Calculated properties

Task: estimate the DFT-PBE result for AlAs (space group P63/mmc).
Answer: DOS near EF (about ±0.2 eV) 0.246 states/eV per atom and avg. Fermi velocity vF 4.600 10⁵ m/s

Task: estimate the PET-MAD-S 1.6 (machine-learned potential) result for V2NbTa2C5 (space group Cm).
Answer: bulk modulus 218 GPa

Task: estimate the DFT-PBEsol result for calcio-olivine (Ca2SiO4) ((100) biaxial strain, ε∥ = +2%, ε⊥ = 0).
Answer: directionally averaged hole effective mass (harmonic mean) 3.785 m_e, strain energy per atom 7.187 meV per atom and mean biaxial stress (tension positive) 4.391 GPa

Q: What does LAK give for GaAl2B3N6 (space group P3m1) (at 2 GPa)?
A: The calculated band gap is 0.0 eV.

Q: What does DFT-PBEsol give for WSnGe2O8 (space group P2/m)?
A: The ρ is 7.456 g/cm³, the average distance from each atom to its closest neighbor is 1.919 Å, the unit-cell parameter a is 4.670 Å, the unit-cell parameter b is 2.970 Å, the unit cell dimension c is 9.248 Å and the ∠(a, c) of the conventional cell is 90.48 °.

Task: estimate the DFT-PBEsol result for La3Sb5O12 (space group I-43m).
Answer: mean atomic volume 17 Å^3/atom

Task: estimate the DFT (LDA) result for α-Sr2CrO4 (space group I4/mmm).
Answer: DOS near EF (about ±0.2 eV) 0.344 states/eV per atom, spin polarization ratio near the Fermi energy 85.67 % and largest atomic spin magnetic moment 1.555 Bohr magnetons

Q: What does DFT-r2SCAN give for SnWO5 (space group Amm2) (remark: doubtful: the gap is so narrow that the bands may be inverted)?
A: The directionally averaged hole effective mass (harmonic mean) is 2.171 m_e.

Task: estimate the r²SCAN+rVV10 result for YScO3 (space group R32) (remark: doubtful: it includes the strain energy of another functional's geometry).
Answer: heat of formation -3.9 eV/atom

Q: What does PET-OMat-S (machine-learned potential) give for ZrPdNi2Si4 (space group Pm) ((001) biaxial strain, ε∥ = +4.5%, ε⊥ = 0)?
A: The strain energy per atom is 50.95 meV per atom and the mean biaxial stress (tension positive) is 11.12 GPa.

Task: estimate the PBEsol+D3(BJ) result for KMgAs (space group P4/nmm) (in the KMgSb lattice) (remark: doubtful).
Answer: directionally averaged hole effective mass (harmonic mean) 0.669 m_e

Task: estimate the DFT (LDA) result for AgZnF3 (space group Pnma) (in the NaZnF3 lattice).
Answer: calculated band gap 1.3 eV

Q: What does SevenNet-0 (machine-learned potential) give for InGa3AlP5 (space group Imm2)?
A: The heat of formation is -0.4 eV/atom.

Q: What does DFT-PBE give for Cr2Ru3Si (space group P6_3/mmc)?
A: The mean atomic volume is 14 Å^3/atom.

Q: What does PW91 give for Ru2N (space group R-3m) (sheared by +3.6% between the [0001] and [1-100] axes)?
A: The DOS near EF (about ±0.2 eV) is 1.090 states/eV per atom, the avg. Fermi velocity vF is 4.210 10⁵ m/s, the strain energy per atom is 1.728 meV per atom and the shear stress τ is 1.369 GPa.

Q: What does CHGNet 0.3.0 (machine-learned potential) give for TaOS (space group Cmmm)?
A: The shear modulus (VRH average) is 35.54 GPa, the Hill Young's modulus EH is 98.98 GPa, the Poisson's ratio from the Hill-averaged bulk and shear moduli is 0.392, the longitudinal wave velocity of the polycrystalline aggregate is 4.940 km/s, the transverse acoustic velocity vT in polycrystalline form is 2.079 km/s and the elastic Debye temperature θD is 281.2 K.

Q: What does MS2 give for K3NaW2O6 (space group P-3) (remark: doubtful)?
A: The average electron effective mass is 4.41 m_e.

Task: estimate the PET-OMat-S (machine-learned potential) result for AuBe (space group R-3m).
Answer: shear modulus (VRH average) 12.72 GPa, Hill Young's modulus EH 36.97 GPa and total energy with respect to the P213 structure 244.7 meV per atom

Task: estimate the DFT (LDA) result for HfZrO4 (space group P-4m2).
Answer: mean atomic volume 11 Å^3/atom

Task: estimate the PBE+D3(BJ) result for WMoS2Se2 (space group P-6m2) (ε_biax = +3% in the (0001) plane).
Answer: lowest zone-center optical phonon frequency (negative if imaginary) 29.34 cm-1

Q: What does DFT-PBE give for TmTbNiSb2 (space group P6_3mc)?
A: The heat of formation is -1.0 eV/atom.

Q: What does DFT-PBE give for SnGe4S2Se3 (space group R3m) (+2% biaxial strain in the (10-10) plane)?
A: The mean atomic volume is 24 Å^3/atom.

Q: What does DFT-PBE give for Co2RuAl (space group Fm-3m)?
A: The heat of formation is -0.1 eV/atom.

Q: What does DFT-PBEsol give for Sc2AlP3 (space group P-6m2)?
A: The mean atomic volume is 18 Å^3/atom.

Q: What does DFT-r2SCAN give for Fe4CoPt3 (space group I4/mmm) (+1.2% biaxial strain in the (001) plane)?
A: The magnetization M is 1.9 μB per atom.

Q: What does MACE-MPA-0 (machine-learned potential) give for RbAgBrI (space group R3m)?
A: The single-crystal elastic constant C11 is -24.92 GPa, the single-crystal elastic constant C12 is 63.26 GPa, the single-crystal elastic constant C13 is 13.23 GPa, the single-crystal elastic constant C33 is 31.69 GPa and the single-crystal elastic constant C44 is -11.02 GPa.

Task: estimate the DFT-PBE result for La3AlC (space group Pm-3m) (+3% biaxial strain in the (001) plane).
Answer: mean atomic volume 29 Å^3/atom

Task: estimate the MACE-MPA-0 (machine-learned potential) result for HfTi2IrSi4 (space group Pm) (ε_biax = -1.2% in the (001) plane).
Answer: mean atomic volume 15 Å^3/atom

Q: What does HSE06@PBE give for AlYO3 (space group P3m1) (ε_biax = +2% in the (0001) plane)?
A: The calculated band gap is 4.5 eV.

Task: estimate the vdW-DF-C09 result for HfZrNi6 (space group P-6m2) (ε_biax = -0.5% in the (10-10) plane).
Answer: DOS near EF (about ±0.2 eV) 0.244 states/eV per atom

Task: estimate the DFT-PBEsol result for KGaF4 (space group I-4m2).
Answer: heat of formation -2.7 eV/atom

Q: What does CHGNet 0.3.0 (machine-learned potential) give for Ti2MnFe (space group P4/mmm) (+1.5% biaxial strain in the (001) plane)?
A: The lowest zone-center optical phonon frequency (negative if imaginary) is 123.2 cm-1.